DFT results

Ge2SSe in Pmc21, sheet, 4 layers; rev-vdW-DF2 (remark: doubtful); conduction band minimum below the vacuum level: 3.71 eV
ordered InAs₀.₅Sb₀.₅ in P3m1; PBE; unit-cell parameter a: 4.526 Å; unit-cell parameter c: 7.453 Å; crystallographic density Dx: 5.354 g/cm^3; average distance from each atom to its closest neighbor: 2.734 Å; mean bond length at the As site for 4-fold coordination: 2.727 Å
MoWZr₂S₈ in P3m1, neutral vacancy on the sulfur sublattice (V_{S}) (site 6 of 8), 36-atom simulation cell; GFN1-xTB (tight binding) (remark: doubtful: it relaxed to a cell whose proportions differ from the given one's by over 8%); electronic DOS in a window of about ±0.4 eV centered on the Fermi energy: 0.367 states/eV per atom
Ga₃InB₂P₆ in P3m1, substitutional aluminum impurity at the gallium site (Al_{Ga}) (site 2 of 3), 1 in every 9 substituted; PBEsol+D3(BJ); computed energy gap between occupied and unoccupied states: 0.158 eV